Task: estimate the GW (G0W0@PBEsol) result for BaCaMgTe₃ (Cmcm, No. 63).
Answer: theoretical width of the largest electronic gap close to EF 2.395 eV and theoretical E_gap (HOMO-LUMO) 2.395 eV

Task: estimate the DD-RSH-CAM result for Pt substituting for Ag (10-fold site) in SrAgO2 (C2/m) (1 in 6) (remark: doubtful).
Answer: theoretical width of the largest electronic gap close to EF 1.190 eV

When undoped Ga0.75In0.25Sb (alloy, F-43m) is measured, the band gap is 0.5 eV (polycrystal, 300 K, electrical and optical).
Task: estimate the M05-2X result for neutral antisite Ga on the In sublattice in InGa₃Sb₄ (P3m1, No. 156) (supercell size: 32 atoms).
Answer: theoretical width of the largest electronic gap close to EF 2.668 eV and theoretical E_gap (HOMO-LUMO) 2.668 eV

In the lab, undoped Y2O3 (cubic, Ia-3) shows a band gap of 5.6 eV.
Q: What does HSE06 give for Ba incorporated on the Y sublattice (site 1 of 2) in cubic yttria (1-in-16 replacement)?
A: The theoretical width of the largest electronic gap close to EF is 5.271 eV, the theoretical E_gap (HOMO-LUMO) is 0.000 eV, the total magnetization of the cell is 1 μB and the maximum local spin moment is 0.094 μB.